Computed values

compound & space group & theory & modulus of rigidity (G) [GPa] & tensile modulus [GPa] \\
\hline
Ca$_3$TeSe$_2$ & Immm & r²SCAN+rVV10 & 33 & 81 \\
Na$_2$CoN & P$\bar{3}$m1 & DFT (r2SCAN) & 28 & 72 \\
Rb$_7$Ce$_4$GdS$_{12}$ & P2/m & r²SCAN+rVV10 & 22 & 56 \\
K$_2$Ag$_3$Au$_7$ & Imm2 & DFT (r2SCAN) & 29 & 78 \\
ordered Sc$_{0.0625}$Ga$_{0.9375}$N & I$\bar{4}$3m & DFT (r2SCAN) & 102 & 261 \\
Lu$_2$MnCo$_5$B$_2$ & P4/mbm & DFT (r2SCAN) & 105 & 257 \\
CdFe16Ge7O32 & Cm & r²SCAN+U & 63 & 170 \\
defect chalcopyrite CdIn2Te4 & I-4 & r²SCAN+rVV10 & 15 & 38 \\
Rh$_2$NbSn & I4/mmm & DFT (r2SCAN) & 66 & 180 \\
Ru$_3$Ga & C2 & DFT (r2SCAN) & 124 & 322 \\
KNa$_{11}$BiNb$_3$O$_{16}$ & Cm & DFT (r2SCAN) & 41 & 101 \\
Gd$_5$Pb$_3$ & P6$_3$/mcm & DFT (r2SCAN) & 34 & 85 \\
Sc$_4$Hf$_3$N$_8$ & I4/mmm & DFT (r2SCAN) & 161 & 385 \\
YPb2Ge & Cmcm & DFT (LDA) & 22 & 59 \\
Rb$_2$BaSi$_2$Te$_2$O$_{12}$ & R$\bar{3}$ & r²SCAN+rVV10 & 52 & 132 \\
Zn$_4$Se$_3$Br$_2$ & I$\bar{4}$m2 & r²SCAN+rVV10 & 18 & 45 \\
K$_3$TlLa$_4$Se$_8$ & R$\bar{3}$m & r²SCAN+rVV10 & 22 & 56 \\
Sc$_2$TaRe$_3$ & R$\bar{3}$m & DFT (r2SCAN) & 82 & 217 \\
Ni$_3$O$_2$(BO$_3$) & Pbam & r²SCAN+U & 76 & 201 \\
BiCu$_3$Se$_4$ & I$\bar{4}$2m & DFT (r2SCAN) & 17 & 47 \\
Ni$_7$Pt$_4$Zn$_2$In$_3$N$_2$ & P4/mmm & DFT (r2SCAN) & 64 & 173 \\
germanium monosulfide (GeS) & Pnma & r²SCAN+rVV10 & 22 & 53 \\
La$_2$CuO$_2$(O$_2$)$_2$ & P$\bar{1}$ & r²SCAN+U+rVV10 & 52 & 140 \\
LiCa2Si3 & Fmmm & DFT (r2SCAN) & 40 & 95 \\
Mg$_2$CdTe$_3$ & Cc & r²SCAN+rVV10 & 13 & 36 \\
InTaO$_3$ & Pm$\bar{3}$m & DFT (r2SCAN) & 103 & 264 \\
MnFe5Si4 & Cmcm & DFT (r2SCAN) & 78 & 202 \\
NaAuSc$_6$I$_{12}$ & R$\bar{3}$ & r²SCAN+rVV10 & 17 & 40 \\
ordered KIn$_{0.5}$Al$_{0.5}$Se$_2$ & I$\bar{4}$2m & r²SCAN+rVV10 & 18 & 45 \\
BaHgSe$_2$ & I4/mcm & r²SCAN+rVV10 & 16 & 41 \\
AcSCl & F$\bar{4}$3m & r²SCAN+rVV10 & 24 & 63 \\
GaB4As5 & I-4 & r²SCAN+rVV10 & 108 & 251 \\